DFT-r2SCAN run on Mg4Pt2GaGe, (11-20) film, about 11 Å thick (on the ordered crystal's own axes), with Cd for the outermost Mg (remark: doubtful) finished: density of states within about 0.2 eV of the Fermi level = 0.376 states/eV per atom
r²SCAN+rVV10 run on Sn4Ge4SeS3Te4 (Cm, #8) finished: hole mass (harmonic mean over directions) = 0.261 m_e, energy of mixing from SnGeSTe and SnGeSeTe in the Pm structure = 3.129 meV/atom
N12 run on Mg2BaAs2O8 (R-3, #148), substitutional W impurity at the As site, 1 out of 8 finished: theoretical widest gap near the Fermi level = 4.063 eV, theoretical gap between filled and empty levels = 0.000 eV
DFT-PBEsol run on Ni2TiZrGe2(11-20) surface (R3m, #160), 8.1 Å thick layer finished: surface energy = 2.35 J/m2
DFT-PBEsol run on HfMoN2 (P-6m2), (11-20) surface, 7.3 Å film finished: density of states within about 0.2 eV of the Fermi level = 0.549 states/eV per atom
DFT-HSE06 run on InSbGeTe4 (R3m, #160) finished: theoretical band gap = 0.46 eV
DFT-r2SCAN run on MgCa2BaSi2O8 (P-3, #147), substitutional Sb impurity at the Si site, 1 out of 6 finished: substitution energy = 7.20 eV
AM05 run on Pt5CrP (P4/mmm, #123) finished: density of states within about 0.4 eV of the Fermi level = 0.760 states/eV per atom, spin polarisation near the Fermi level = 69.02 %, largest spin moment on one atom = 3.056 μB
DFT-r2SCAN run on Ti10Ge7 (P-31m, #162), substitutional Ta impurity at the Ti site (site 2 of 3), 1 out of 20 finished: substitution energy = 0.46 eV
PBEsol+SOC run on AlTi2C MAX phase, substitutional Mn impurity at the Al site, 25% Mn doping finished: density of states within about 0.4 eV of the Fermi level = 0.518 states/eV per atom, net spin moment of the cell = 2.872 μB, largest spin moment on one atom = 3.290 μB, largest orbital moment on one atom, in size = 0.006 μB
r²SCAN+rVV10 run on Sn2Cs2O3 (R-3m, #166), neutral vacancy on the O sublattice, supercell size: 28 atoms, reference: pure elements finished: formation energy = 4.23 eV
optB86b-vdW run on Zn2AlTe4 (P-42m), Mn substituting for Zn, 1 in 8 (remark: doubtful: it includes the strain energy of another functional's geometry) finished: substitution energy = 0.61 eV